Simulation summary

TiO2(B) (C2/m), +1% uniaxial strain along [010] by PBE (remark: doubtful) → CBM effective mass 2.14 m_0 [lab value: unstrained TiO2 (anatase, I41/amd): electron mass 1 m_e (smallest effective mass, slightly oxygen-deficient)]
monoclinic Au7LiO4 (C2/m) by PBE → CBM effective mass 1.69 m_0
tetragonal GaBiO3 (I4/mcm) by PBEsol → CBM effective mass 0.24 m_0
rhombohedral Al3YO6 (R3), +0.8% uniaxial strain along [0001] by PBEsol → CBM effective mass 0.42 m_0